| Formula | Symmetry | System | Functional | Remark | E_form [eV] |
|---|---|---|---|---|---|
| YGaSe3 | P3m1 | neutral V_Y center, 35-atom cell, from the pure elements | SevenNet-l3i5+D3(BJ) (machine-learned potential) | - | 7.24 |
| In2Al3Sb5 | Cm | neutral In vacancy (site 1 of 2), 30-atom cell, from the pure elements | PET-OMat-S+D3(BJ) (machine-learned potential) | - | 1.87 |
| Ge5SiN8 | I-4 | neutral V_N center (next to 3 Ge), 28-atom cell, from the pure elements | SevenNet-l3i5 (machine-learned potential) | - | 1.63 |
| GeBiSbSe4 | R3m | neutral V_Bi center, 28-atom cell, from the pure elements | DFT-LDA | - | 1.81 |
| Cd3SSeTe | P3m1 | neutral Te vacancy, 24-atom cell, from the pure elements | PET-OMat-S+D3(BJ) (machine-learned potential) | - | 2.00 |
| Sr2TiSnO6 | I4/m | neutral V_O center (6-fold site), 30-atom cell, from the pure elements | DFT (PBE) | doubtful: it includes the strain energy of another functional's geometry | 4.20 |
| L12 Cu3Au | Pm-3m | neutral Au-on-Cu antisite, 32-atom cell, Au-rich | DFT (PBEsol) | doubtful | 0.12 |
| LaTeCl | Pnma | neutral V_Cl center, 24-atom cell, from the pure elements | DFT (PBEsol) | - | 3.40 |
| InGaSe2 | P63mc | neutral V_Se center (next to 3 In), 32-atom cell, from the pure elements | PBE+D3(BJ) | - | 2.00 |
| In2Ga4As5Sb | P3m1 | neutral V_In center (next to 4 As), 36-atom cell, from the pure elements | DFT (PBE) | doubtful: it includes the strain energy of another functional's geometry | 1.93 |
| Sn2GeSi5 | Pm | neutral Si_i center, 32-atom cell, from the pure elements | r2SCAN meta-GGA | doubtful: it includes the strain energy of another functional's geometry | 3.10 |
| WMoSe4 | Pmmn | neutral Mo interstitial, 24-atom cell, from the pure elements | rev-vdW-DF2 | - | 3.29 |
| GaSBr | Pmmn | neutral Br_i center, 24-atom cell, from the pure elements | r2SCAN+D4 | doubtful: it includes the strain energy of another functional's geometry | 2.58 |
| AlP | Imm2 | neutral P-on-Al antisite, under -1% of biaxial strain in the (110) plane, 32-atom cell, Al-rich | PET-OMat-S (machine-learned potential) | - | 4.06 |
| Pd6AlBBi | P-6 | neutral B interstitial, 27-atom cell, from the pure elements | SCAN | doubtful: it includes the strain energy of another functional's geometry | 0.15 |
| Ge3Si3N8 | R3 | neutral Ge_Si center, 28-atom cell, from the pure elements | DFT-LDA | doubtful: it includes the strain energy of another functional's geometry | 2.12 |
| CaF2-type nickel disilicide | - | neutral Si_Ni center, 24-atom cell, Ni-rich | AM05 | doubtful: it includes the strain energy of another functional's geometry | 3.61 |
| Ti4CN3 | P-3m1 | neutral N vacancy (site 2 of 2), 32-atom cell, from the pure elements | RPBE | doubtful: it includes the strain energy of another functional's geometry | 2.69 |
| cubic Laves phase ZrMo2 | - | neutral V_Zr center, 24-atom cell, Zr-rich | PET-MAD-S 1.6 (machine-learned potential) | - | 4.28 |
| ScAlN2 | R-3m | neutral V_Al center, 28-atom cell, from the pure elements | DFT (PBE) | - | 7.54 |
| WMoB | P3m1 | neutral W_Mo center, 27-atom cell, from the pure elements | DFT (PBEsol) | - | 0.03 |
| Y6InAlN8 | C2/m | neutral Li_i center, 32-atom cell, from the pure elements | WC | doubtful: it includes the strain energy of another functional's geometry | 2.79 |
| Pt5S2Se8 | P-3m1 | neutral Se_S center, 45-atom cell, from the pure elements | PET-MAD-S 1.6 (machine-learned potential) | doubtful: it includes the strain energy of another functional's geometry | 0.05 |
| Ti2P | P-62m | neutral Ti-on-P antisite (site 1 of 2), 27-atom cell, P-rich | PET-MAD-S 1.6 (machine-learned potential) | - | 6.36 |